formula & system & method & remark & result \\
\hline
amorphous InGaZnO4 (cooled at 3 K/ps) & Zn atom (bonded to 4 O; 3.92 Å from the defect) at an O vacancy (charge 0; the missing O was bonded to 1 In, 1 Ga and 2 Zn; nearest metals Ga at 1.7 Å, Zn at 1.7 Å, In at 2.6 Å, Zn at 2.8 Å and Ga at 3.7 Å) & LAK on r2SCAN geometries & such values missed their lab check; a learned potential made the glass & quadrupole coupling C_Q of ⁶⁷Zn 23.0 MHz \\
amorphous In-Zn oxide (In:Zn = 5:1) & Zn atom (neighbours O at 1.95, 1.98, 2.06 and 2.17 Å; nearest metal Zn at 2.72 Å; 2.54 Å from the defect) at an O vacancy (charge +2; the missing O was bonded to 3 In and 1 Zn; nearest metals Zn at 2.5 Å, In at 2.6 Å, In at 2.7 Å, In at 2.7 Å and In at 3.0 Å) & DFT (r2SCAN) & such values missed their lab check; a learned potential made the glass & quadrupole coupling C_Q of ⁶⁷Zn 34.7 MHz; field-gradient asymmetry η 0.79 \\
amorphous In-Ga-Zn oxide (In:Ga:Zn = 1:1:4) & Zn atom (bonded to 4 O at 1.93 to 2.05 Å), defect-free, quenched sample 2 & r2SCAN with semicore states & such values missed their lab check; a learned potential made the glass & quadrupole coupling C_Q of ⁶⁷Zn -18.3 MHz \\
a-In–Ga–Zn–O with cation ratio In:Ga:Zn = 1:1:2 & Zn atom (bonded to 4 O; to 5 O without the defect; 3.25 Å from the defect) at interstitial H (charge -1; as H on metal; nearest metals Ga at 1.7 Å, In at 1.9 Å, Zn at 2.7 Å, In at 3.1 Å and Zn at 3.2 Å) & HSE06 on r2SCAN geometries & such values missed their lab check; a learned potential made the glass; usually not the lowest form at this charge & quadrupole coupling C_Q of ⁶⁷Zn -22.9 MHz \\
a-In–Ga–Zn–O with cation ratio In:Ga:Zn = 5:1:3 & Zn atom (bonded to 4 O; 2.38 Å from the defect) at interstitial H (charge -1; as H on metal; nearest metals In at 2.0 Å, In at 2.0 Å, Zn at 2.4 Å, Zn at 2.8 Å and In at 3.6 Å) & DFT (r2SCAN) & such values missed their lab check; a learned potential made the glass; usually not the lowest form at this charge & quadrupole coupling C_Q of ⁶⁷Zn 16.2 MHz; field-gradient asymmetry η 0.58 \\
In-Zn-O in the amorphous phase (In:Zn at. ratio 1:1) & Zn atom (bonded to 4 O; 3.63 Å from the defect) at an O vacancy (charge +2; the missing O was bonded to 2 In and 2 Zn; nearest metals Zn at 2.3 Å, In at 2.5 Å, In at 2.7 Å, Zn at 3.1 Å and Zn at 3.2 Å) & LAK on r2SCAN geometries & such values missed their lab check; a learned potential made the glass & quadrupole coupling C_Q of ⁶⁷Zn -21.3 MHz \\
a-In–Ga–Zn–O with cation ratio In:Ga:Zn = 5:1:6 & Zn atom (bonded to 4 O at 1.90 to 2.03 Å), pristine structure from quench run 3 & LAK on r2SCAN geometries & such values missed their lab check; a learned potential made the glass & quadrupole coupling C_Q of ⁶⁷Zn -19.6 MHz \\
a-In–Ga–Zn–O with cation ratio In:Ga:Zn = 2:1:3 & Zn atom (bonded to 4 O; 3.81 Å from the defect) at an O vacancy holding one H (charge +1; as H on metal; the missing O was bonded to 1 In, 2 Ga and 1 Zn; nearest metals Ga at 1.8 Å, Zn at 2.0 Å, Ga at 2.3 Å, In at 2.6 Å and In at 3.3 Å) & DFT (r2SCAN) & such values missed their lab check; a learned potential made the glass & quadrupole coupling C_Q of ⁶⁷Zn 17.2 MHz; field-gradient asymmetry η 0.59 \\